DFT results

rVV10 predicts that YInI$_6$ (space group C2) has a formation energy from the elements of -1.31 eV atom⁻¹. r²SCAN-L predicts that Ga$_3$Al$_4$N$_3$As$_4$ (space group Imm2) (remark: doubtful: it includes the strain energy of another functional's geometry) has a formation energy from the elements of -0.44 eV atom⁻¹. DFT (PBEsol) predicts that In$_4$GaTe$_4$Se (space group Imm2) has a formation energy from the elements of -0.29 eV atom⁻¹. r2SCAN meta-GGA predicts that ScNi2Al2 (space group P4/nmm) has a formation energy from the elements of -0.53 eV atom⁻¹. r2SCAN meta-GGA gives ZrMoGe (space group Pnma) a formation energy from the elements of -0.65 eV atom⁻¹. HSE06 hybrid DFT gives Cs2CaCl4 (space group I4/mmm) a formation energy from the elements of -2.33 eV atom⁻¹. DFT (PBEsol) gives SrZnC2O6 (space group R-3) a formation energy from the elements of -1.91 eV atom⁻¹. BLYP predicts that Cu$_3$Pd$_3$Au$_6$In$_4$ (space group Fmmm) (remark: doubtful: it includes the strain energy of another functional's geometry) has a formation energy from the elements of -0.07 eV atom⁻¹. r2SCAN meta-GGA gives Mg$_2$Pt$_3$Al (space group Cmmm) a formation energy from the elements of -1.00 eV atom⁻¹. DFT (PBEsol) predicts that Co3Zn (space group P-6m2) has a formation energy from the elements of 0.02 eV atom⁻¹. PET-OMat-S (machine-learned potential) predicts that BeZn3Se4 (space group R3m) has a formation energy from the elements of -0.70 eV atom⁻¹. MACE-MPA-0 (machine-learned potential) gives MgYZn$_2$In (space group F222) a formation energy from the elements of -0.29 eV atom⁻¹. SOGGA predicts that Ta$_2$Ru$_5$Rh (space group Amm2) has a formation energy from the elements of -0.23 eV atom⁻¹. MS1 gives benitoite-type BaSi$_4$O$_9$ (remark: doubtful: it includes the strain energy of another functional's geometry) a formation energy from the elements of -2.96 eV atom⁻¹. PBEsol+D3(BJ) gives La$_2$InGa (space group P4/mmm) (remark: doubtful: it includes the strain energy of another functional's geometry) a formation energy from the elements of -0.50 eV atom⁻¹. r2SCAN meta-GGA predicts that ScAgGe (space group P-6m2) has a formation energy from the elements of -0.50 eV atom⁻¹. r2SCAN meta-GGA gives Mg$_3$CuAl$_3$Ge$_2$ (space group P-62m) a formation energy from the elements of -0.19 eV atom⁻¹. optB88-vdW predicts that Pd$_2$Ni$_3$GeSi$_3$ (space group Amm2) (remark: doubtful: it includes the strain energy of another functional's geometry) has a formation energy from the elements of -0.29 eV atom⁻¹. r2SCAN meta-GGA predicts that V6RhNi (space group Pm-3) has a formation energy from the elements of -0.26 eV atom⁻¹. PET-MAD-S 1.6+D3(BJ) (machine-learned potential) predicts that TiP$_2$S$_6$ (space group R3) has a formation energy from the elements of -0.77 eV atom⁻¹. HSE06 hybrid DFT predicts that Cd$_4$MgS$_3$Se$_2$ (space group Cm) has a formation energy from the elements of -0.89 eV atom⁻¹. DFT (PBEsol) predicts that Sn$_5$Ge$_4$Si (space group Cm) has a formation energy from the elements of 0.05 eV atom⁻¹. DFT-LDA gives Cu$_2$TiSeTe$_2$ (space group Cmc2$_1$) (remark: doubtful: it includes the strain energy of another functional's geometry) a formation energy from the elements of -0.29 eV atom⁻¹. MACE-MPA-0+D3(BJ) (machine-learned potential) gives Mg$_2$HgSe$_3$ (space group Cc) a formation energy from the elements of -0.89 eV atom⁻¹. r²SCAN+SOC predicts that Bi₂CuY (space group P4/nmm, no. 129) (remark: doubtful: it includes the strain energy of another functional's geometry) has a formation energy from the elements of -0.45 eV atom⁻¹. r²SCAN-L gives CSi$_7$ (space group C2/m) (remark: doubtful: it includes the strain energy of another functional's geometry) a formation energy from the elements of 0.93 eV atom⁻¹. PET-MAD-S 1.6 (machine-learned potential) predicts that In4GaTe3Se2 (space group R3m) has a formation energy from the elements of -0.42 eV atom⁻¹. DFT-LDA gives Sn$_3$Bi$_6$Sb$_2$As (space group C2/m) (remark: doubtful: it includes the strain energy of another functional's geometry) a formation energy from the elements of 0.05 eV atom⁻¹. DFT (PBEsol) predicts that MgAg$_8$In$_2$ (space group C2/m) has a formation energy from the elements of -0.10 eV atom⁻¹. mBEEF gives a two-dimensional crystal of V$_2$MoS$_6$ (space group C2/m) (1 ML) (remark: doubtful: it includes the strain energy of another functional's geometry) a formation energy from the elements of -0.78 eV atom⁻¹. rev-vdW-DF2 predicts that ZrTi$_2$SnSe$_8$ (space group P2/m) has a formation energy from the elements of -0.95 eV atom⁻¹. r²SCAN+D3(BJ)-ATM gives YGaF$_6$ (space group Fm-3m) a formation energy from the elements of -3.67 eV atom⁻¹.